C18H15IF3NO (P1) was studied in DFT (LDA) (remark: doubtful), where its orientationally averaged effective hole mass (harmonic average) equals 2.857 m_e.
RbLi2BrCl2 (Immm) (+1.6% [010] uniaxial strain) was studied in DFT (LDA) (remark: doubtful), where its orientationally averaged effective hole mass (harmonic average) equals 1.212 m_e.
Hf4Te3Se5 (Pm) was studied in DFT-r2SCAN, where its orientationally averaged effective hole mass (harmonic average) equals 0.206 m_e.
Within DFT-r2SCAN, Ba5Hf4O13 (I4/mmm) (+1% uniaxial strain along [001]) is found to have an orientationally averaged effective hole mass (harmonic average) of 1.618 m_e, a ΔE vs. the undeformed cell of 1.008 meV per atom and an applied uniaxial stress (σ > 0 for tension) of 2.273 GPa.